Simulation summary

- tmm adsorbed on Ru(0001), tmm: trimethylenemethane: rev-vdW-DF2 nearest-neighbour C_ads–Ru_surf distance 2.16 Å, r(C–C) within the adsorbate 1.45 Å